According to DFT (PBEsol), β-NiS(11-20) surface (4.7 Å slab) has a density of states within about 0.2 eV of the Fermi energy of 0.738 states/eV per atom.
At the MACE-MPA-0 (machine-learned potential) level, PdPt3 [Pm-3m] shows a volume of 15.5 Å3/atom.